DFT results

When initially pristine α-Al2O3(1-102) with HF adsorbed at 0.8 nm⁻² (1.22 nm² cell) is calculated with r2SCAN+rVV10 (remark: from a provisional projection), the mean F-Al ICOHP for added F bonded to 1 Al is -6.89 eV and the mean ICOBI per F–Al bond, added F with 1 Al neighbours is 0.52.